Task: estimate the r²SCAN result for BaRh2Si9 [C2/c, monoclinic].
Answer: bulk modulus 119 GPa

Q: What does r²SCAN+rVV10 give for Cd2BeTe3 [Cmc21, orthorhombic]?
A: The bulk modulus is 48 GPa.